Simulation summary

- monoclinic VOF (P2₁/c, #14): PBE net spin moment 0.67 μB/atom